First-principles data

rutile SnO2 in P42/mnm
functional: mBJ
conduction-band effective mass: 0.29 mₑ
experiment: electron mass 0.3 m_e (density-of-states)

NbMo3S8 in Imm2
functional: PBE+D3(BJ)
V/N: 17.5 Å³ per atom

Sr2MnTeO6 in I4/m
functional: PBEsol
computed energy gap: 0.00 eV

Sr2MgReSe6 in Fm-3m
functional: r2SCAN
computed energy gap: 0.00 eV

Sr3Ti2SnO9 in P4/mmm
functional: r2SCAN
remark: doubtful
hole effective mass m_h* harmonically averaged over directions: 1.191 mₑ

ordered Mo5Ge1.5Si1.5 in Fmm2, under uniaxial strain of -2.4% in the [100] direction
functional: SCAN
density of electronic states g(E) within roughly 0.4 eV on either side of the Fermi level: 0.558 states/eV per atom

GaAl2 in P-3m1, biaxially strained by -2.4% in the (0001) plane
functional: PBEsol
remark: doubtful: the k-mesh, or the interpolation on it, may be too coarse
c lattice constant: 7.285 angstrom
crystallographic density D_x: 4.166 g/cc
mean nearest-neighbour distance: 2.795 angstrom
shortest Ga–X distance (X in the first shell): 2.795 angstrom
largest Ga–ligand distance in the first coordination shell: 2.928 angstrom
out-of-plane strain normal to (0001): 3.540 %

ordered CsI0.5Br0.5 in R-3m
functional: PBE
remark: without LO-TO splitting
highest optical phonon frequency at Γ: 68 1/cm

AuCuSb in Pmm2, biaxially strained by -0.5% in the (001) plane
functional: PBEsol+D3(BJ)
density of electronic states g(E) within roughly 0.2 eV on either side of the Fermi level: 0.365 states/eV per atom

bcc thallium
functional: revPBE
density of electronic states g(E) within roughly 0.2 eV on either side of the Fermi level: 0.536 states/eV per atom
average Fermi velocity: 11.02 10⁵ m/s
free-carrier plasma energy averaged over all directions: 7.554 eV
orientationally averaged ρλ figure of merit: 10.46 10⁻¹⁶ Ω m²

FeSi-type OsSi in P213
functional: PBEsol
lowest ω_opt(Γ) (< 0 if imaginary): 119.1 1/cm

ordered PbHf0.5Ti0.5Se3 in Pmm2
functional: PBE
crystallographic density D_x: 6.147 g/cc
mean nearest-neighbour distance: 2.577 angstrom
unit cell dimension a: 5.016 angstrom
b: 9.958 angstrom
c lattice constant: 6.028 angstrom
average Se-site bond length (first coordination sphere): 2.573 angstrom

ScGaO3 in P63/mmc, biaxially strained by +1.2% in the (11-20) plane
functional: LDA
computed energy gap: 2.78 eV

ZrSeTe, 2D sheet, strained -1% along both in-plane axes
functional: LDA
computed energy gap: 0.00 eV

YSc2InN4 in R-3m
functional: r2SCAN
unit cell dimension a: 3.299 angstrom
c lattice constant: 31.97 angstrom
crystallographic density D_x: 5.781 g/cc
mean nearest-neighbour distance: 2.302 angstrom

AlAs (aluminum arsenide), under uniaxial strain of +2.4% in the [001] direction
functional: CHGNet 0.3.0 (machine-learned potential)
strain energy per atom: 0.602 meV/atom
axial stress under uniaxial loading (tensile positive): 0.404 GPa